one-shot HSE06 on r²SCAN+rVV10 orbitals and geometries run on a free-standing (100) film of 6 cation layers cut from polar orthorhombic (Pca21) Hf0.5Zr0.5O2, polar axis c, Hf and Zr in alternate planes, with 1 × (O replaced by 2 Cl) on each face per 26 Å² cell (remark: not checked against measurements; the k-mesh can miss a band edge) finished: ionization potential (IP) on the positive-polarization side = 8.70 eV, ionization energy (IE) at the face with negative polarization charge = 9.01 eV, electron affinity E_vac − E_C on the side with positive bound polarization charge = 4.30 eV, P− surface electron affinity = 4.61 eV, computed energy band gap (counting any surface states) = 4.4 eV